DFT results

formula, symmetry, theory, result
Ba2Au3InGe4, P-4m2, r²SCAN, principal component of the electric field gradient at the barium site 4.20 ×10²¹ V/m²; EFG asymmetry (Ba) 0.70; magnitude of e²qQ/h at the Ba site 24.0 MHz; highest NQR transition frequency for Ba 12.9 MHz; principal component of the electric field gradient at the indium site -8.78 ×10²¹ V/m²; EFG asymmetry (In) 0.00
CuAgBa2Se2F2, "P-4m2, #115", r²SCAN, principal component of the electric field gradient at the copper site 0.28 ×10²¹ V/m²; EFG asymmetry (Cu) 0.00; magnitude of e²qQ/h at the Cu site 1.47 MHz; highest NQR transition frequency for Cu 0.734 MHz; principal component of the electric field gradient at the selenium site -2.21 ×10²¹ V/m²; EFG asymmetry (Se) 0.87
Er6Zn23Ge, Fm-3m, r²SCAN, principal component of the electric field gradient at the germanium site 0.00 ×10²¹ V/m²
In3Cu2PdSc3, "P-62m, #189", r²SCAN, principal component of the electric field gradient at the indium site 6.39 ×10²¹ V/m²; EFG asymmetry (In) 0.54; magnitude of e²qQ/h at the In site 119 MHz; highest NQR transition frequency for In 19.4 MHz